Calculated properties

Formula & Symmetry & Theory & Remark & Result \\
\hline
Fe$_{3}$AsO$_{6}$ & Cm, No. 8 & r2SCAN+U & - & gain of the lowest order found, collinear or not, over the try's own 13.6 meV per magnetic atom; gain of a non-collinear order with the crystal held 11.4 meV per magnetic atom; angle between the nearest spins that lie on no one line 143 °; gain of a non-collinear order over the lowest collinear one 13.6 meV per magnetic atom; gain of a non-coplanar order over the lowest flat or collinear one 0.0 meV per magnetic atom; lead of the lowest order, collinear or not, over parallel spins 216 meV per magnetic atom \\
Ba$_{2}$CuNbO$_{6}$ & Fm-3m, No. 225 & HSE06 & - & theoretical band gap 2.06 eV \\
Y2Si & P-62m & r²SCAN & - & volume 25.4 Å³/atom \\
Hf$_{3}$MoAs$_{6}$ & P-31m, No. 162 & r2SCAN+rVV10 & the magnetic order is undecided & magnetic moment 0.00 μB/atom \\